Within HSE06-D3(BJ)//r²SCAN+rVV10, a neutral S atom on Si's site in H-terminated Si(001)-(2×1) under +1.5% biaxial strain (2.44 nm² cell) (remark: r2SCAN+rVV10 missed its lab check; includes a rearrangement of the surface; its electronic state is in doubt; may include the trapping of the dopant's carrier) is found to have an energy change on moving the atom from the ninth to the second layer of -0.53 eV.